Calculated properties

diamond (Fd-3m) with 0.781% of the C atoms replaced by N (1.4×10²¹ cm⁻³), periodic impurity array (q = 0), undoped r2SCAN latt. params., site sym. 3m, w/o SOC | r2SCAN (remark: not checked against measurements; other states lie between the host-like edges) | calculated shift in bandgap energy from the undoped to the doped crystal (host-like band edges) -0.045 eV
hexagonal ZnO (P63mc) in which Si substitutes for 2.08% of the Zn (dopant concentration 8.8×10²⁰ cm⁻³), periodic charge-neutral doping, pristine r2SCAN lattice constants, SOC not included | TASK on r2SCAN geometries (remark: the same calculation in HSE06 missed its lab check) | calculated shift in bandgap energy from the undoped to the doped crystal (host-like band edges) -0.123 eV
ZnO (P63mc) with Sr on 6.25% of the Zn sites (2.6×10²¹ cm⁻³), periodic array of neutral dopants, at the undoped r2SCAN lattice, no spin-orbit coupling | HSE06 on r2SCAN geometries (remark: this method missed its lab check) | calculated shift in bandgap energy from the undoped to the doped crystal (host-like band edges) 0.101 eV
InP (space group F-43m) doped with 3.1×10²⁰ cm⁻³ Bi occupying 1.56% of the P sublattice, periodically repeated neutral impurity, at the pure host's r2SCAN+rVV10 lattice constants, SOC not included | LAK on r2SCAN geometries (remark: the same calculation in HSE06 missed its lab check) | calculated shift in bandgap energy from the undoped to the doped crystal (host-like band edges) -0.105 eV